Computed values

| Crystal | System | Theory | Largest force drawing Br back toward the surface [eV/Å] | Upward displacement of the Br atom at maximum force [angstrom] | Angle between the flight direction and the surface normal as the Br comes clear [°] | Lateral translational energy of Br upon detachment from the surface [eV] | Instantaneous kinetic energy of the substrate atoms as the Br breaks clear [eV] | Maximum displacement magnitude among slab atoms when the Br recoil has just cleared the surface [angstrom] |
|---|---|---|---|---|---|---|---|---|
| clean Si(100)-p(2×2) buckled-dimer surface after addition of 5.1 Br atoms per nm² | recoil ejection of Br from the surface, single recoil event of 4.966 eV, outermost Br knocked outward at 0° to the surface normal, 1 Br-Si bond to the substrate, 1.18 nm² supercell at 0 K | r²SCAN molecular dynamics | 2.36 | 0.71 | 16 | 0.05 | 0.44 | 0.65 |